Simulation summary

[r2SCAN on HSE06 geometries] monoclinic HfO2 [P21/c], C on O's site next to Sc on Hf's site, charge 0, spin 1/2, on the O site with 3 Hf at a mean 2.08 Å, about C1 symmetry, nucleus: O with 3 Hf at 2.04 to 2.11 Å, 2.73 Å from the atom with the most spin: C_Q(¹⁷O) = 0.87 MHz, ∫(ρ↑ − ρ↓) dV over the atom's Voronoi cell = 0.041 electrons
[r2SCAN on HSE06 geometries] monoclinic ZrO2 [P21/c], Sc on Zr's site next to Ta on Zr's site, charge -1, spin 1/2, about C1 symmetry, nucleus: O with 3 Zr at 2.15 to 2.27 Å and 1 Ta at 2.16 Å, 2.16 Å from the atom with the most spin: C_Q(¹⁷O) = -1.21 MHz, ∫(ρ↑ − ρ↓) dV over the atom's Voronoi cell = 0.037 electrons
[r2SCAN on HSE06 geometries] HfZrO4 (HZO) [Pc], hydrogen at an interstitial site complexed with magnesium substituting for hafnium (H(i)–Mg(Hf)), polar orthorhombic phase, Hf and Zr in alternate (001) planes, charge 0, spin 1/2, about C1 symmetry, nucleus: O with 2 Hf at 2.02 to 2.22 Å and 1 Zr at 2.17 Å, 2.59 Å from the atom with the most spin (remark: this charge is never the stable one): C_Q(¹⁷O) = 1.77 MHz, ∫(ρ↑ − ρ↓) dV over the atom's Voronoi cell = 0.092 electrons
[HSE06] corundum (alumina), zinc substituting for aluminum complexed with magnesium substituting for aluminum (Zn(Al)–Mg(Al)), charge 0, spin 1, about C1 symmetry, nucleus: O with 3 Al at 1.86 to 1.95 Å and 1 Zn at 2.07 Å, 2.55 Å from the atom with the most spin (remark: the sign means little, as η is near 1): C_Q(¹⁷O) = -2.69 MHz, quadrupole asymmetry parameter = 0.96